At the PET-OMat-S (machine-learned potential) level, LaSc2In3 (space group P4/mmm) (on the lattice of LaY2In3) (remark: without LO-TO splitting) shows a top zone-centre optical mode of 156 cm^-1.